Computed values

Al1 Mg1 N1 O1 (R3m, No. 160), (11-20) slab by r2SCAN+rVV10 → ionization potential (IP) 4.83 eV
Cu1 Ir1 Sc1 (Imma, No. 74), (110) slab by DFT (r2SCAN) → workfunction 3.88 eV